According to rVV10, C<sub>5</sub>H<sub>9</sub>Br<sub>4</sub>Hg<sub>2</sub>NO<sub>2</sub> in P1 (remark: doubtful: the cell isn't fully relaxed) has a hole mass (harmonic mean over directions) of 1.395 m_e, a shear modulus (Hill average) of 5.81 GPa, a Young's modulus (Hill average) of 15.37 GPa, a Poisson's ratio (Hill average) of 0.322 and a longitudinal speed of sound in a polycrystal of 2.314 km/s.